Q: What does r²SCAN+D3(BJ) give for a 2D form of WMoS3Se (C2/m) (thickness 1 layer) (remark: doubtful)?
A: The harmonic mean of the directional hole effective masses is 0.488 m₀.

Task: estimate the r²SCAN result for La2Cu3Pd3Al (P1).
Answer: average volume per atom 18.2 Å³ per atom

Task: estimate the HSE12s+SOC result for the (11-20) surface of NbCu2 (P6/mmm) (4.2 Å film).
Answer: work function Φ 4.51 eV

Q: What does r²SCAN give for Fe2Si7GeAs3P5 (P1)?
A: The average bond length from Ge to its 4 closest atoms is 2.339 Å.

Q: What does GGA-PBEsol give for Pb2Cd2SnSe5 (R-3m)?
A: The ΔE_f is -0.49 eV atom⁻¹.

Task: estimate the r²SCAN+D3(BJ)-ATM result for the AgInTiS3 (010) surface (Cmcm) (film thickness 7.6 Å).
Answer: surface energy γ 0.58 J/m2

Q: What does HSE give for the PbAl2TiO6 (001) surface (C2/c) (film thickness 11.1 Å)?
A: The electron affinity is 2.96 eV.

Q: What does LDA give for a sheet of YGaI4 (C2/m) (1 layer)?
A: The harmonic mean of the directional hole effective masses is 0.530 m₀.